{"compound": "Ir", "space_group": "Fm-3m", "system": "Ti on Ir's site at the coherent twin boundary on (111)", "method": "PBEsol on r2SCAN geometries", "remark": "not checked against measurements; the reference site may not be converged", "segregation energy at the site closest to the fault plane (negative = bound) [eV]": -0.126, "minimum segregation energy among sites near the fault, negative if attractive [eV]": -0.150}
{"compound": "TiN (100), bare", "system": "reaction BuCCH → C6H9* + H* (by C-H scission, with the H going to the surface's N; BuCCH = 1-hexyne), 1.16 nm² periodic slab model", "method": "optB88-vdW//r2SCAN+rVV10", "remark": "not checked against measurements", "reaction energy before product desorption, relative to the separated reactants [eV]": -0.20}
{"compound": "hydroxylated α-cristobalite SiO₂(101) with 4.9 single silanols per nm²", "system": "reaction O-Mo(NtBu)2(NMe2)* + H2O → O-Mo(NtBu)2(OH)* + HNMe2 (co-reactant's ligand exchange; following O-H* + Mo(NtBu)2(NMe2)2 → O-Mo(NtBu)2(NMe2)* + HNMe2; the grafted Mo is bonded to one O of the surface), 1.63 nm² simulation cell", "method": "r2SCAN+rVV10", "lower bound on the magnitude of the imaginary frequency at the transition state [1/cm]": 706}
{"compound": "substitutional Mg at the Ru site of the Σ5 (310)[001] symmetric tilt grain boundary in CsCl-type RuAl", "system": "solute coverage of one atom per 0.84 nm²", "method": "DFT-PBEsol", "remark": "not checked against measurements", "impurity segregation energy at the most favourable site with respect to a substitutional lattice site in bulk RuAl (negative = exothermic) [eV]": -1.16}